Formula, Symmetry, Method, Volume per atom [Å³/atom]
CaIn₂Bi₂, P6₃/mmc, LDA, 32.5
Ba₅Hf₄O₁₃, I4/mmm, MACE-MPA-0 (machine-learned potential), 15.6